When TiO₂ [No. 154] is calculated with Buckingham (force field), the energy per atom referenced to the P6422 structure is 0.00 meV atom⁻¹.